Formula; Space group; Method; Mean sound velocity (Debye average) [km s⁻¹]; Maximum sound velocity over all directions [km s⁻¹]; min. single-crystal sound speed (all directions) [km s⁻¹]; Zac (polycrystalline) [MRayl]; κ_min (Cahill, 300 K) [W/m-K]
GeB2O5; C2; DFT (r2SCAN); 5.26; 8.39; 3.75; 27.9; 1.54
BeGeP2; I-42d; DFT (r2SCAN); 5.00; 7.75; 3.94; 25.1; 1.12
AlGePN4; I212121; DFT (r2SCAN); 5.89; 10.39; 3.87; 41.2; 1.59
Ba2Re2O9; Pnma; DFT (r2SCAN); 1.76; 3.45; 1.34; 17.7; 0.51
Ca2CuZnAl2Sb2O12; P4_2/n; DFT (r2SCAN); 5.10; 8.26; 4.42; 44.2; 1.49
trirutile zinc antimonate; -; DFT (r2SCAN); 4.18; 7.91; 2.61; 46.3; 1.29